DFT results

Eu₅Ru₂O₁₂ (C2/m, No. 12) / DFT (r2SCAN) / rms vibrational amplitude of Eu in the a direction at 298 K 0.064 Å / √⟨u_b²⟩ of Eu at 298 K 0.069 Å / √⟨u_c²⟩ of Eu at 298 K 0.066 Å / rms vibrational amplitude of Ru in the a direction at 298 K 0.057 Å / √⟨u_b²⟩ of Ru at 298 K 0.060 Å / √⟨u_c²⟩ of Ru at 298 K 0.063 Å
Ba₄Ta₂WO₁₂ (R3m, No. 160) / DFT (r2SCAN) / √⟨u_c²⟩ of Ba at 298 K 0.084 Å / r.m.s. amplitude of thermal vibration of Ba transverse to the c-axis at T = 298 K 0.081 Å / √⟨u_c²⟩ of Ta at 298 K 0.057 Å / r.m.s. amplitude of thermal vibration of Ta transverse to the c-axis at T = 298 K 0.059 Å / √⟨u_c²⟩ of W at 298 K 0.057 Å / r.m.s. amplitude of thermal vibration of W transverse to the c-axis at T = 298 K 0.065 Å
Mg₂CdO₃ (Cc, No. 9) / DFT (r2SCAN) / rms vibrational amplitude of O in the a direction at 298 K 0.087 Å / √⟨u_b²⟩ of O at 298 K 0.086 Å / √⟨u_c²⟩ of O at 298 K 0.090 Å
Sr₂PtSnO₆ (P2₁/c, No. 14) / DFT (r2SCAN) / rms vibrational amplitude of Sn in the a direction at 298 K 0.056 Å / √⟨u_b²⟩ of Sn at 298 K 0.055 Å / √⟨u_c²⟩ of Sn at 298 K 0.057 Å / rms vibrational amplitude of O in the a direction at 298 K 0.084 Å / √⟨u_b²⟩ of O at 298 K 0.094 Å / √⟨u_c²⟩ of O at 298 K 0.088 Å
FeIn(AsO₄)₂ (I4̄m2, No. 119) / r²SCAN+U / √⟨u_c²⟩ of O at 298 K 0.080 Å / r.m.s. amplitude of thermal vibration of O transverse to the c-axis at T = 298 K 0.099 Å
Mn₃WO₆ (R3̄, No. 148) / r²SCAN+U / √⟨u_c²⟩ of Mn at 298 K 0.087 Å / r.m.s. amplitude of thermal vibration of Mn transverse to the c-axis at T = 298 K 0.085 Å / √⟨u_c²⟩ of W at 298 K 0.074 Å / r.m.s. amplitude of thermal vibration of W transverse to the c-axis at T = 298 K 0.070 Å / √⟨u_c²⟩ of O at 298 K 0.093 Å / r.m.s. amplitude of thermal vibration of O transverse to the c-axis at T = 298 K 0.091 Å
MnPtTeO6 (P-31c) / r²SCAN+U / √⟨u_c²⟩ of Mn at 298 K 0.078 Å / r.m.s. amplitude of thermal vibration of Mn transverse to the c-axis at T = 298 K 0.079 Å / √⟨u_c²⟩ of Pt at 298 K 0.065 Å / r.m.s. amplitude of thermal vibration of Pt transverse to the c-axis at T = 298 K 0.050 Å / √⟨u_c²⟩ of Te at 298 K 0.066 Å / r.m.s. amplitude of thermal vibration of Te transverse to the c-axis at T = 298 K 0.052 Å
Cr₃SnN (P4̄m2, No. 115) / DFT (r2SCAN) / √⟨u_c²⟩ of Cr at 298 K 0.083 Å / r.m.s. amplitude of thermal vibration of Cr transverse to the c-axis at T = 298 K 0.088 Å / √⟨u_c²⟩ of Sn at 298 K 0.085 Å / r.m.s. amplitude of thermal vibration of Sn transverse to the c-axis at T = 298 K 0.080 Å / √⟨u_c²⟩ of N at 298 K 0.070 Å / r.m.s. amplitude of thermal vibration of N transverse to the c-axis at T = 298 K 0.076 Å